{"formula": "calcium monophosphide", "sg": "P-62m, No. 189", "case": "As_P center (site 2 of 2), substitution level 1/36", "xc": "PET-OMat-S (machine-learned potential)", "substitution energy E_sub [eV]": 0.1}
{"formula": "diamond-cubic germanium", "sg": "Fd-3m, No. 227", "case": "Br_Ge center, substitution level 1/54", "xc": "HSE06", "remark": "doubtful: it includes the strain energy of another functional's geometry", "substitution energy E_sub [eV]": 2.9}
{"formula": "Cu2ZnGeTe4", "sg": "I-42m, No. 121", "case": "Ta_Zn center, substitution level 1/4", "xc": "HSE06", "substitution energy E_sub [eV]": 2.3}
{"formula": "V2MoFe", "sg": "P4/mmm, No. 123", "case": "Co_Fe center, substitution level 1/8", "xc": "r²SCAN+rVV10", "remark": "doubtful: the cells may be in different spin or electronic states, so their differences needn't come from the stated change", "substitution energy E_sub [eV]": -1.9}